Compound	Space group	Theory	Bulk modulus [GPa]
tetragonal KCd₄As₃	P4/mmm	r2SCAN+rVV10	33
CsUOCl4	P4/mcc	r²SCAN	18